{"formula": "Sr4H5F3", "sg": "P-43m", "xc": "LDA (VWN)", "remark": "doubtful: it includes the strain energy of another functional's geometry", "excess enthalpy over a mechanical mixture of Fm-3m SrF2 and Fm-3m SrH2 [meV/atom]": 0.466}